DFT results

Formula, Space group, Case, Functional, Remark, Result
La2O6RuSr, "R-3, No. 148", -, SevenNet-l3i5 (machine-learned potential), -, polycrystalline shear modulus in the Voigt-Reuss-Hill approximation 31.97 GPa; polycrystalline Young's modulus (Hill) 84.71 GPa; elastic stiffness constant C11 171.8 GPa; elastic stiffness constant C12 75.55 GPa; elastic stiffness constant C13 39.59 GPa; elastic stiffness constant C33 106.8 GPa
BaSrTe2, P4/mmm, -, vdW-DF-C09, -, V/N 39.2 Å³/atom
Hg7MgS4Se4, "P3m1, No. 156", -1.2% biaxial strain in the (11-20) plane, HSE06, -, calculated bandgap energy 0.20 eV
Fe2Sb3, "R-3c, No. 167", -, MACE-MPA-0 (machine-learned potential), -, V/N 19.9 Å³/atom
Nb2PdSe6, -, "two-dimensional crystal, on the lattice of PdNb2S6", r²SCAN+rVV10, -, work function φ 5.25 eV
Au4Mg3Ta, "P4/mmm, No. 123", -, r2SCAN, -, crystal density 12.46 g/cm^3; average nearest-neighbour interatomic distance 2.833 Å; unit-cell edge length a 3.102 Å; c lattice constant 14.43 Å; Ta-site bond length averaged over the 14 nearest neighbours 3.052 Å
Ag2CuAu9, C2/m, +0.75% biaxial strain in the (100) plane, EAM (force field), -, V/N 16.6 Å³/atom
InB3NP3, Pm, at 6 GPa, SOGGA, doubtful, optical constant n at 589 nm 3.501; k (589 nm) 2.083